Calculated properties

V6SnAs [Pm-3, #200] by r²SCAN => mass density 7.39 g/cm³, formation energy ΔEcp relative to the most competing phases 38 meV per atom, cohesive energy of the solid 4.57 eV/atom, density of states at the Fermi level 0.79 per eV per atom